First-principles data

Calculations on a nearest-neighbor In_Si–Cu_i pair in Si (charge state 0) with r2SCAN (remark: such values missed their lab check; one k-point can split like atoms by about 0.3 eV; the frozen core may make Si's shifts 10 to 20% too large) yield an initial-state Si 2p core-level binding-energy shift relative to the perfect crystal, averaged over 3 atoms 4.9 Å from the defect center of -0.10 eV and an initial-state Si 2p core-level binding-energy shift relative to the perfect crystal, averaged over 2 atoms 5.7 Å from the defect center of 0.18 eV.
Calculations on interstitial Ag in α-quartz SiO2 (P3221) (charge +1) with r2SCAN (remark: such values missed their lab check; the frozen core may make Si's shifts 10 to 20% too large) yield an initial-state Si 2p core-level binding energy shift relative to the pristine crystal, averaged over 2 atoms at 2.9 Å from the defect center (lower value of 2 inequivalent site types at that distance) of 1.10 eV, a mean Si 2p BE shift vs. defect-free bulk in the initial-state approximation (2 atoms 2.9 Å from the defect centre, higher-valued of 2 groups at this distance) of 1.27 eV and an initial-state Si 2p core-level binding-energy shift relative to the perfect crystal, averaged over 2 atoms 3.3 Å from the defect center of 0.99 eV.
Calculations on a nearest-neighbor V_Si–H_i pair in 4H-SiC (4H host, defect of charge -3 at the Si site having 4 C atoms between 1.88 and 1.89 Å away) with r2SCAN (remark: such values missed their lab check; the frozen core may make Si's shifts 10 to 20% too large) yield an initial-state Si 2p core-level binding-energy shift relative to the perfect crystal, averaged over 3 atoms 2.7 Å from the defect center of -1.11 eV, an initial-state Si 2p core-level binding energy shift relative to the pristine crystal, averaged over 3 atoms at 3.1 Å from the defect center (lower value of 2 inequivalent site types at that distance) of -1.55 eV, a mean Si 2p BE shift vs. defect-free bulk in the initial-state approximation (2 atoms 3.1 Å from the defect centre, higher-valued of 2 groups at this distance) of -1.48 eV and an initial-state Si 2p core-level binding-energy shift relative to the perfect crystal, averaged over 3 atoms 3.4 Å from the defect center of -1.51 eV.
Calculations on a nearest-neighbor B_Si–O_i pair in beta-Si3N4 (charge state -1) with r2SCAN (remark: such values missed their lab check) yield a Si 2p XPS binding energy shift from the pristine host (initial-state approximation, one atom 3.7 Å away from the defect center) of -0.62 eV, a Si 2p XPS binding energy shift from the pristine host (initial-state approximation, one atom 3.8 Å away from the defect center) of -0.50 eV and a N 1s XPS binding energy shift from the pristine host (initial-state approximation, one atom 3.9 Å away from the defect center) of -0.37 eV.